Pt8SeS7 [P1] | SCAN (remark: doubtful: it includes the strain energy of another functional's geometry) | mixing enthalpy with respect to P42/m PtS and P42/m PtSe 6.617 meV/atom